Formula; Space group; Theory; Result
L10 NiCu; P4/mmm; LDA; resistivity times mean free path, ρλ (along c) 8.909 10⁻¹⁶ Ω m²
RhPtTi2; P4/mmm; PET-OMat-S (machine-learned potential); lowest optical phonon at the zone centre (negative if imaginary) 97.92 cm⁻¹